optPBE-vdW run on Fe₅Ga (P4/mmm, tetragonal) finished: DOS within ~0.2 eV of E_F = 0.882 states/eV per atom, spin polarization near the Fermi level = -33.10 %, maximum site-projected spin moment = 2.475 μB
GGA-PBEsol run on RbPrCdSe3 (Cmcm) finished: crystallographic density D_x = 5.227 g/cm^3, avg. NN distance r_NN = 2.807 angstrom, cell length a = 4.319 angstrom, b-axis length = 15.13 angstrom, lattice parameter c = 11.20 angstrom, average Rb-site bond length (13 nearest neighbors) = 3.841 angstrom
r²SCAN run on NbMoWReSe₈ (Pmm2, orthorhombic) finished: DOS within ~0.4 eV of E_F = 0.399 states/eV per atom
MACE-MPA-0 (machine-learned potential) run on As₂O₂Se (I4/mmm, tetragonal) (remark: without LO-TO splitting) finished: maximum zone-center phonon frequency (no LO-TO splitting) = 472 1/cm
DFT-LDA run on cupric oxide (C2/m, monoclinic) finished: formation enthalpy = -0.72 eV atom⁻¹; vs experiment: CuO (C2/c): formation enthalpy = -37.1 kcal/mol (298 K)
HSE run on BeAg₂GeS₄ (I4̄, tetragonal) finished: computed E_gap = 2.76 eV
HSE06+D3 run on CBrAs (R3m) finished: average volume per atom = 33.8 Å³ per atom
GGA-PBEsol run on TaIr₃Al₂ (P6₃/mmc, hexagonal) finished: average volume per atom = 14.8 Å³ per atom
HSE run on La4Bi3Te (P2/c) (remark: doubtful: it includes the strain energy of another functional's geometry) finished: total-energy difference E − E(ordered I4/mmm) = 1.479 meV per atom
DFT-LDA run on CuAlF4 (P-43m), at 6 GPa finished: computed minimum direct band gap = 0.673 eV
GGA-PBEsol run on copper cadmium tin sulfide (Aem2, orthorhombic) finished: average volume per atom = 20.9 Å³ per atom
MACE-MPA-0 (machine-learned potential) run on Fe₃Co₃Pd₂ (P4mm, tetragonal) finished: C44 = 101.2 GPa, Poisson's ratio from the Hill-averaged bulk and shear moduli = 0.324, longitudinal sound speed in the polycrystalline material = 5.312 km/s, transverse acoustic velocity v_T in polycrystalline form = 2.710 km/s, Debye temperature from elastic constants = 387.3 K